DFT results

decomposition step of surface-bound cyclic C(CH2CH3)CH(O)CHCHCHCH to cyclic C(CH2CH2)CH(O)CHCHCHCH plus adsorbed H on Ru(10-15) | rev-vdW-DF2 | C-H distance in the transition state (breaking bond) 1.51 Å | magnitude of the transition state's imaginary frequency (rigid slab) 953 cm-1 | net Bader charge on the adsorbate in the transition state -0.96 e | zero-point correction to the forward barrier -0.16 eV